First-principles data

ωB97M-V/SMD//B3LYP-D4 with no outer waters gives aqueous [Sr(C4H5O6)(H2O)7]⁺ (dodecahedral, singlet, ligand bound by 1 carboxyl O, protonated at alcohol O ×2 and carboxyl O; ligand, in any protonation state: L-tartrate) a ligand carboxyl O–Sr Wiberg bond order of 0.06, a Sr–Ow Wiberg bond index (min) of 0.04 and a highest Wiberg bond index (WBI) between Sr and a coordinated water molecule of 0.05.